Computed values

r²SCAN run on GePaTe in P4/nmm, no. 129 finished: total magnetic moment per atom = 0.00 μB/atom
r²SCAN run on Bi₂CaO₆Rb in Pmc2₁, no. 26 finished: density = 7.14 g/cm3, atomisation energy per atom = 4.05 eV per atom, DOS at E_F = 0.112 per eV per atom